Formula	Symmetry	Case	Functional	Remark	Result
θ-aluminum oxide	C2/m, #12	Li_i diffusion, path: the lowest for long-range travel along one line, charge +1	r2SCAN	not checked against measurements	migration barrier at a hydrostatic volumetric strain of -1.5% 0.401 eV; migration barrier at a hydrostatic volumetric strain of +1.5% 0.371 eV; diffusion barrier at -2% equibiaxial strain in the (001) plane 0.448 eV; diffusion barrier at +2% equibiaxial strain in the (001) plane 0.321 eV; activation energy for migration with uniaxial stress along [100] giving -1% strain 0.408 eV; activation energy for migration with uniaxial stress along [100] giving +1% strain 0.366 eV
amorphous SiO2 at a free-OH density of 1.4 nm⁻²	-	ligand transfer O* + Hacac → O-H* + acac*, which hands acac to a top Si atom (originally bonded to 4 O), 1.45 nm^2 surface supercell	ωB97M-V//r2SCAN+rVV10	not checked against measurements; a higher saddle may lie on the way; a lower path may exist; one patch of a glass that a learned potential made; the barrier may be largely the molecule's release from another site; the site is in a strained three-membered ring; the surface is metastable, as it has a lower form	barrier height measured from the adsorbed state 1.80 eV; transition-state energy relative to the separated reactants 0.10 eV; reverse barrier 1.34 eV
breaking of the Si–O bond in the SiO2 model compound Si(OH)2F-OSi(OH)3 by the HO2⁻ ion (its O–O bond remaining unbroken) under aqueous conditions	-	microsolvated by 3 extra waters, 1 mol/L etchant, associative route	LC-ωPBE-D3(BJ)/SMD//B3LYP-D4	this method missed its lab check	Gibbs free energy barrier at 25 °C (largest rise from the reactants or any preceding minimum) 55.8 kJ mol⁻¹; decadic logarithm of the Eyring–Polanyi rate per bond in s⁻¹ at 25 °C with etchant at 1 mol dm⁻³ 3.0
a-InGaO (In:Ga = 3:1)	-	O atom (neighbours Ga at 1.91 Å (which has 5 O), Ga at 1.92 Å (5 O), In at 2.13 Å (5 O); H at 2.28 Å; 2.28 Å from the defect) at interstitial H (charge -1; as H on metal; nearest metals In at 1.7 Å, Ga at 2.3 Å, In at 3.0 Å, Ga at 3.2 Å and Ga at 3.2 Å)	r2SCAN	such values missed their lab check; a learned potential made the glass; the structure isn't a minimum in HSE06; usually not the lowest form at this charge; includes a lasting rearrangement of the glass	nuclear quadrupole coupling constant C_Q of ¹⁷O 6.30 MHz; EFG tensor asymmetry 0.27
Ge(100)-(2×1) surface made up of H–Ge–Ge–OH dimers with all OH groups on one side of the row	-	band of the antisymmetric deformation of CH3 bonded to C (mixed with the scissor of CH2 bonded to C and N; 6 modes per cell) at the reacting site after the step O-H* + Hf(NEtMe)4 → O-Hf(NEtMe)3* + HNEtMe, supercell cross-section 1.3 nm²	PBEsol	not checked against measurements; the product may have lower forms	infrared intensity per cell for polarization perpendicular to the surface 12 km/mol
clean Ru(0001) surface	-	reaction [C6H5N]H* + Hf(NMe2)4 → [C6H5N]Hf(NMe2)3* + HNMe2 (Hf(NMe2)4 = tetrakis(dimethylamido)hafnium) at a full inhibitor layer of aniline (bound by aniline → C6H6N* + ½ H2; 1.9 per nm²), simulation cell cross-section 1.57 nm²	rev-vdW-DF2//r2SCAN+rVV10	not checked against measurements	transition-state energy relative to the separated reactants -0.28 eV; barrier height measured from the adsorbed state 0.60 eV; reaction energy to the adsorbed products, relative to the separated reactants -1.30 eV; reaction energy to the fully separated products, referenced to the separated reactants -0.74 eV
Si(111), each top Si atom capped by one H, after adsorption of 3.5 H nm⁻²	-	reaction H(g) → H(surface), 1.15 nm^2 surface supercell	r2SCAN+rVV10	this method missed its lab check on metals; a rebuilt layer, which a real surface needn't reach	mean energy of reaction for building up this coverage from zero -2.08 eV
clean Si(001)-(2×1) with its surface layer replaced by Sb	-	reaction Sn (adatom) + Sb (top layer) → Sn (top layer) + Sb (adatom) (an adatom's exchange into the top layer), periodic surface cell, 2.36 nm²	rev-vdW-DF2//r2SCAN+rVV10	not checked against measurements; the path was followed in a higher electronic state	reaction energy (negative = exothermic) 0.80 eV
gaseous OsS	-	name: osmium monosulfide	CCSD(T)//ωB97X-D3(BJ)	not checked against measurements; includes a large, rough spin-orbit shift	vertical electron affinity (VEA) 2.25 eV; adiabatic electron affinity 2.27 eV; anion VDE 2.27 eV
the gas-phase dissociation Rh(allyl)(CO)3 → Rh(allyl)(CO)2 + CO	-	-	PBE0-D3(BJ)//ωB97X-D3(BJ)	not checked against measurements	bond dissociation energy (BDE) at 0 K 0.50 eV
beta-Ga2O3	C2/m	As on O's site, on the O site with 3 Ga neighbours at a mean 1.91 Å, net spin 1 μB at charge 0 and 0 μB at charge -1	HISS	one charge is never the lowest (negative U); the host also self-traps holes; from an extrapolated curve; such barriers missed their lab check, and real ones can be far lower	classical h⁺ capture barrier (CCD curve crossing, q_initial = -1) 1.57 eV
a-Si4O5N2	-	reaction Si-O + HF → Si-F + H-O of one molecule with one Si-O bond, for one representative 1.59 Å Si–O bond, attacked Si coordinated by 4 O, leaving O by 2 Si, Si–O–Si angle 128°	PBE0-D3(BJ) on r2SCAN+rVV10 geometries	the same calculation in r2SCAN+rVV10 missed its lab check on reaction energies; a learned potential made the glass; the attacked bond doesn't fully break	ΔrE relative to the infinitely separated molecule and glass, negative if exoergic 0.74 eV
hexagonal layered ZnO with the atomic layers fixed flat	-	coherent with the wurtzite (0001) plane under +3% biaxial strain	HSE06 on r2SCAN+rVV10 geometries	not checked against measurements	energy above the wurtzite film 149.5 meV per formula unit
gas-phase dissociative electron attachment e⁻ + PHMe → PH + CH3⁻	-	-	PBE0-D3(BJ)//ωB97X-D3(BJ)	not checked against measurements	0 K thermochemical threshold energy 2.94 eV
the gas-phase abstraction IrCl(CO)3 + H → Ir(CO)3 + HCl	-	-	ωB97X-D3(BJ)	-	Hirshfeld charge of Ir in the first product -0.07 e; new H–Cl bond length in the second product 1.28 Å; H-Cl Mayer BO (bond formed, product 2) 0.99
AlN(10-10) surface terminated by one NH2 per top-layer Al and one H per top-layer N	-	reaction N-H* + AlMe3 → N-AlMe2* + CH4 (first ligand exchange), periodic surface cell, 0.93 nm²	RPBE//r2SCAN+rVV10	not checked against measurements	E_ads of the unreacted molecule (negative = bound) -0.18 eV; best-site reaction energy including product desorption, from separated reactants to separated products (best of the sites found) -1.39 eV